{"formula": "hexagonal In2CoZr6", "sg": "#189", "xc": "r²SCAN", "density [g/cm³]": 7.15, "energy above competing phases [meV/atom]": 23, "cohesive energy [eV/atom]": 5.15, "states at Fermi level [per eV per atom]": 0.84}
{"formula": "ScN", "sg": "Immm", "case": "no spin", "xc": "r²SCAN", "density [g/cm³]": 4.03, "cohesive energy [eV/atom]": 6.12, "states at Fermi level [per eV per atom]": 0.09, "measured": "ScN (phase not stated): density = 4.21 g/cm³ (theoretical density, cubic); ScN (rock-salt, Fm-3m): cohesive energy = 6.7 eV per atom"}
{"formula": "monoclinic Tl2Ge2S5", "sg": "#15", "xc": "DD-r2SCANH with spin-orbit coupling", "excess of the least direct gap over the band gap by DD-r2SCANH [eV]": 0.10}
{"formula": "hexagonal SnTi2", "sg": "#194", "xc": "r²SCAN", "density [g/cm³]": 6.52, "cohesive energy [eV/atom]": 4.58, "states at Fermi level [per eV per atom]": 0.258}
{"formula": "monoclinic Zr3Fe3Mn2Y4Sr4O24", "sg": "#14", "xc": "r²SCAN", "volume [Å³ per atom]": 12.2}
{"formula": "monoclinic In12P10S3", "sg": "#9", "xc": "HSE", "calculated band gap [eV]": 1.54}
{"formula": "orthorhombic ScSbF6", "sg": "#40", "xc": "r2SCAN+rVV10", "formation energy [eV per atom]": -3.34}
{"formula": "rhombohedral RuTiO3", "sg": "#161", "xc": "r2SCAN+U", "density [g/cm³]": 6.37}